Simulation summary

According to HSE06 ΔSCF on r2SCAN+rVV10 geometries, a C atom (bonded to 3 H and C; one of 2 alike) of intact adsorbed ZnEt2 on bare MgO(100) (coverage 0.71 per nm²) (remark: its lab check passed, but had no case like this) has a core-level C 1s binding energy (from the vacuum level of the adsorbate-free surface, calibrated to one measured line) of 289.03 eV.
According to LAK on r2SCAN geometries, an O atom (bonded to 3 In and 1 Zn; 2.64 Å from the defect) (the lower in coupling of 2 such) at an O vacancy holding one H (charge +1; as H on metal; the missing O was bonded to 3 In and 1 Ga; nearest metals Ga at 1.8 Å, In at 2.2 Å, In at 2.3 Å, In at 2.3 Å and In at 3.4 Å) in amorphous oxide with a metal composition of In:Ga:Zn = 5:1:3 (remark: such values missed their lab check; a learned potential made the glass) has a quadrupole coupling C_Q of ¹⁷O of -2.90 MHz.